| Compound | Space group | System | Method | Remark | Isotropic ¹⁷⁷Hf hyperfine coupling a [MHz] | Axial ¹⁷⁷Hf hyperfine coupling b (A∥ = a + 2b) [MHz] |
|---|---|---|---|---|---|---|
| HfO2 | No. 29 | Mg_Hf-Ta_Hf, charge 0, spin 1/2, about C1 symmetry, nucleus: Hf with 7 O at 2.01 to 2.24 Å, 2.24 Å from the atom with the most spin | HSE | this charge is never the stable one; the electron may be partly the host's own; the isotropic part lacks core polarization | -15.7 | -0.73 |